Calculated properties

1. thermal ALD of Pt on Pt(111) using PtF$_{6}$ and NH$_{3}$, doses: 10 Pa for 2 s then 100 Pa for 10 s, with 5 s purges: a mean-field microkinetic model on optB88-vdW//rev-vdW-DF2 (worse than guessing on published processes) (remark: this model missed its lab check; saturation is unsure, as dense layers rebuild the surface; no growth of Pt; that may be false, as this functional puts deposition too far uphill) net Pt growth per cycle (200 °C) 0.00 atoms/nm²